Calculated properties

WVO4 (Pbcn), (010) surface, 16.6 Å film by r²SCAN (remark: not the ground state; doubtful: the cells may be in different spin or electronic states, so their differences needn't come from the stated change) → work function Φ 5.07 eV
Sr3Rh4Zn2 (C2/m), (110) surface, 8.0 Å film by r²SCAN → work function Φ 2.96 eV
trigonal Ti₆In₂N(101̄0) surface (P3̄m1, trigonal), 20.4 Å film by LDA → work function Φ 4.34 eV
orthorhombic FeB (iron monoboride) (Pnma, orthorhombic), (001) surface, 5.9 Å film by PBEsol → work function Φ 4.82 eV [experimental value: FeB (Pnma): work function 3.6 eV]
tetragonal CaRh₂GaGe(100) surface (P4/nmm, tetragonal), 8.3 Å film by LDA → work function Φ 4.23 eV
Y₂Ni₂Sn, thin film exposing the (100) face, about 7 Å thick (on the ordered crystal's own axes) by vdW-DF-C09 → work function Φ 2.61 eV
hexagonal LaPdCd(101̄0) surface (P6̄2m, hexagonal), 19.8 Å film by r²SCAN+D3(BJ)-ATM+SOC → work function Φ 2.91 eV
LaCuRhGe2 (I-4m2), (100) surface, 8.4 Å film by HSE03 → work function Φ 3.69 eV
Ba₂LaAg₆, thin film exposing the (101̄0) face, about 7 Å thick ({11-20} on the underlying hexagonal axes), with Hg for the outermost Ag by r²SCAN → work function Φ 3.10 eV
tetragonal FeSn₄(101) surface (P4/mcc, tetragonal), 8.5 Å film by r²SCAN (remark: doubtful) → work function Φ 4.20 eV
orthorhombic Ca₂PF(100) surface (Pmmn, orthorhombic), 9.6 Å film by TPSS → work function Φ 3.21 eV
V3C (Pmmn), (100) surface, 4.1 Å film by LDA → work function Φ 4.79 eV